Calculated properties

| formula | symmetry | method | remark | result |
|---|---|---|---|---|
| NdCo2Si2 | I4/mmm | r2SCAN | metallic, and in good metals electrons carry most of the heat | bulk/shear modulus ratio 1.44; longitudinal speed of sound 6.27 km s⁻¹; transverse sound velocity 3.76 km s⁻¹; Debye velocity 4.16 km s⁻¹; T<sub>D</sub> 499 K; κ<sub>ph</sub>,min 1.2 W/m·K |
| Hf<sub>3</sub>NiZn<sub>2</sub>Al<sub>3</sub> | P-62m | r2SCAN | - | shear modulus μ 93.6 GPa; elastic modulus 229 GPa; transverse contraction ratio 0.22; mass per unit volume 9.14 g/cm³; hydrostatic bulk modulus 138 GPa; elastic anisotropy (universal index) 0.51 |